Compound & Symmetry & System & Method & Remark & Result & observed \\
\hline
tetragonal TaNi$_{13}$Pd$_2$Al$_4$ & P4/mmm & - & r2SCAN meta-GGA & the magnetic order is undecided & net moment 0.13 μB/atom & - \\
trigonal Li$_7$Zr$_4$N$_7$ & P3m1 & - & r2SCAN meta-GGA & - & density 4.23 g/cm³; energy above competing phases 104 meV/atom; cohesive energy 4.95 eV/atom & - \\
zinc-blende InSb & F-43m & - & QSGW with the vertex & - & band gap by QSGW with the vertex 0.31 eV; least direct gap by QSGW with the vertex 0.31 eV & band gap = 0.18 eV (zincblende, 298 K), band gap = 0.17 eV (298 K) \\
CaY2Co2Si3O12 & I41/acd & - & r2SCAN+U & - & energy of formation -3.09 eV/atom & - \\
rhombohedral Mo$_3$Se$_4$ & R$\bar{3}$ & neutral Se monovacancy & r2SCAN meta-GGA & - & change of the net moment by a vacancy 0.00 μB & - \\
Ba4CaMgH12 & P-3m1 & (10-12) surface & r2SCAN meta-GGA & - & surface energy 0.45 J/m2 & - \\
orthorhombic BaSrSiO$_4$ & P2$_1$2$_1$2$_1$ & - & r2SCAN meta-GGA & - & shear modulus 49 GPa; Young's modulus 125 GPa & - \\
tetragonal TiVC$_2$ & P4/nmm & - & r2SCAN meta-GGA & - & shear modulus 206 GPa; Young's modulus 498 GPa & - \\
Cu7GaAl6O14 & R-3 & - & HSEsol & - & computed band gap 3.46 eV & - \\
2H-VSe2 & P63/mmc & - & r2SCAN+D4 & - & density 5.58 g/cm³ & - \\
trigonal Ir$_9$Si$_5$ & P$\bar{3}$m1 & slab: large & r2SCAN meta-GGA & - & adsorption energy of H2O by r2SCAN -0.69 eV; adsorption energy of H2O less that of NH3 by r2SCAN 0.57 eV & - \\
orthorhombic WCoB(210) & Pnma & spin-restricted & r2SCAN meta-GGA & - & work function 5.01 eV & - \\